First-principles data

ZnSiSb2 (space group P4/mmm) | SevenNet-0 (machine-learned potential) (remark: doubtful: it relaxed to a cell whose proportions differ from the given one's by over 8%) | formation energy: 0.3 eV per atom
SnPbSi2P2As2 (space group Cm) | PET-MAD-S 1.6 (machine-learned potential) (remark: doubtful: it relaxed to a cell whose proportions differ from the given one's by over 8%) | formation energy: 0.1 eV per atom